First-principles data

According to HSE06 (partly with r2SCAN force constants) + T-matrix and Boltzmann transport, the point defect Sn_C in 4H-SiC [P63mc] (4H polytype, hexagonal (h) C site, neutral, 1e20 defects/cm³, averaged over directions) (remark: the same calculation in r2SCAN missed its lab check; from a small supercell, whose images affect the defect strongly) has a reduction of the lattice thermal conductivity at 300 K of 68 % and an added thermal resistivity at 300 K of 4.6 m K/kW.